According to PBEsol, a (11-20) slab of InGa$_4$NAs$_4$ in R3m (7.8 Å thick film) has an E$_{vac}$ − E$_{CBM}$ of 4.23 eV. According to HSEsol, Ta$_2$PtCoCu$_2$Al$_2$ in P-4m2 has a calculated energy band gap of 0.00 eV. According to r2SCAN, Mg$_3$InLa$_2$PtLi in Cm has a heat of formation of -0.47 eV atom⁻¹. At the HSE06@PBE level, a (11-20) slab of LiBC in P6$_3$/mmc (8.2 Å thick film) shows an E$_{vac}$ − E$_{VBM}$ of 4.77 eV. According to HSE06, the (010) surface of NaNiO2 in P21/c (4.5 Å film) has a largest atomic spin magnetic moment of 1.330 Bohr magnetons. At the PET-OMAD-S (machine-learned potential) level, a neutral Ag monovacancy (next to 2 S) in Ag$_2$TeS in Cmc2$_1$ (32-atom simulation cell, with respect to the elemental phases) shows a formation enthalpy of 0.19 eV. According to r2SCAN, a neutral Hf monovacancy in Hf$_2$ZrPd$_9$ in P4/mmm (24-atom host supercell) (remark: doubtful: the average over energy may be far from the value at the Fermi level itself, and can even change the other way) has a D(E) averaged from about 0.4 eV below to about 0.4 eV above E$_F$ of 0.459 states/eV per atom. According to PET-OMat-S (machine-learned potential), the (010) surface of Ba2SbSnP in P21/m (6.9 Å film) has an E$_{surf}$ of 0.37 J/m2. According to LDA, the (001) surface of Cr4SnS8 in F-43m (15.0 Å film) (remark: doubtful: it includes the strain energy of another functional's geometry) has an E$_{surf}$ of 0.50 J/m2. At the r2SCAN level, the (100) face of Cs2PdI2Cl4 in I4/mmm (t_film = 16.1 Å) shows an E$_{surf}$ of 0.15 J/m2. At the PET-OMat-S (machine-learned potential) level, a (100) slab of Ba$_3$In$_2$Ge$_2$ in Immm (4.5 Å thick film) shows an E$_{surf}$ of 0.48 J/m2. At the AM05 level, a neutral In monovacancy (site 4 of 4) in In$_4$GaAs$_5$ in Cm (30-atom host supercell) shows a largest atomic spin magnetic moment of 0.186 Bohr magnetons. At the PBEsol level, Na$_6$AsBi in P-6m2 shows a compression modulus of 20 GPa. At the PBEsol+D3(BJ) level, a 2D sheet of Ga$_2$SeS in Pm (layer number N = 1) shows a calculated energy band gap of 2.21 eV. At the r²SCAN-L level, Zr10Ta2AsN11 in P1 shows a D(E) averaged from about 0.4 eV below to about 0.4 eV above E$_F$ of 0.343 states/eV per atom. At the vdW-DF-cx level, Hf6O in R-3 shows a D(E) averaged from about 0.4 eV below to about 0.4 eV above E$_F$ of 0.588 states/eV per atom. At the SCAN level, CsCl-type VRu shows a D(E) averaged from about 0.4 eV below to about 0.4 eV above E$_F$ of 1.472 states/eV per atom. At the r2SCAN level, BaIr$_2$PdGa$_4$ in R-3m shows a cell parameter a of 4.269 Å and a unit-cell parameter c of 28.89 Å. At the SevenNet-l3i5 (machine-learned potential) level, a (111) slab of Sc$_6$In$_2$O in Fm-3m (10.3 Å thick film) shows an E$_{surf}$ of 0.91 J/m2. According to PBEsol, a Ta-for-Sc substitution (14-fold site) in Sc$_3$VRu$_4$ in P4/mmm (substituted fraction x = 1/12) (remark: doubtful) has a substitution energy E$_{sub}$ of -0.44 eV. According to r²SCAN+D3(BJ)-ATM, CaGa4O7 in C2/c has a calculated largest energy gap near the Fermi level of 3.359 eV and a calculated highest occupied to lowest unoccupied eigenvalue gap of 3.359 eV. At the DSH level, AgC$_2$N$_3$ in Pnma shows a calculated largest energy gap near the Fermi level of 6.110 eV and a calculated highest occupied to lowest unoccupied eigenvalue gap of 6.110 eV. At the r2SCAN level, Hf$_5$Co$_2$Sb in Fmmm shows a cell parameter a of 9.900 Å, a b of 9.900 Å and a unit-cell parameter c of 12.66 Å. At the MACE-MPA-0 (machine-learned potential) level, a (100) slab of Ta$_8$Pd in I4/mmm (19.3 Å thick film) shows an E$_{surf}$ of 2.78 J/m2. According to N12, Ir$_3$Co in Pmmm has a D(E) averaged from about 0.4 eV below to about 0.4 eV above E$_F$ of 1.216 states/eV per atom, a spin polarisation near the Fermi level of -6.27 % and a largest atomic spin magnetic moment of 1.126 Bohr magnetons. According to PBEsol, TiBiO$_4$ in Cmcm has a volume per atom of 13.2 Å³/atom. At the r2SCAN level, a Pb-for-Ga substitution in La$_2$GaAl$_5$ in Amm2 (substituted fraction x = 1/4) shows a cell parameter a of 4.584 Å, a b of 6.742 Å, a unit-cell parameter c of 11.69 Å, an average distance from the impurity site to the 6 nearest atoms of 2.942 Å and a lattice volume change on a per-atom basis of 1.417 %. At the r2SCAN level, In substituting for Sn (next to 1 Ge and 3 Sn) in SnGe2 in Cm (1 in 12) (remark: doubtful: the average over energy may be far from the value at the Fermi level itself, and can even change the other way) shows a D(E) averaged from about 0.4 eV below to about 0.4 eV above E$_F$ of 0.091 states/eV per atom. At the r²SCAN+SOC level, a Zn-for-Si substitution in Ta$_2$Si in I4/mcm (substituted fraction x = 1/8) shows a D(E) averaged from about 0.4 eV below to about 0.4 eV above E$_F$ of 0.505 states/eV per atom. According to r²SCAN+D4, As substituting for O in BaCu2O2 in I41/amd (1 in 12) has a net spin magnetic moment per cell of 1 Bohr magnetons and a largest atomic spin magnetic moment of 0.184 Bohr magnetons. At the HISS level, a (010) slab of RbI$_3$ in Pnma (13.1 Å thick film) (remark: doubtful: it includes the strain energy of another functional's geometry) shows an E$_{surf}$ of 0.05 J/m2. At the HISS level, Cl substituting for O (next to 1 Cu and 2 Mo) in CuMoO4-III in P-1 (12.5% Cl) (remark: not the ground state) shows a calculated highest occupied to lowest unoccupied eigenvalue gap of 1.594 eV, a net spin magnetic moment per cell of 1 Bohr magnetons and a largest atomic spin magnetic moment of 0.786 Bohr magnetons.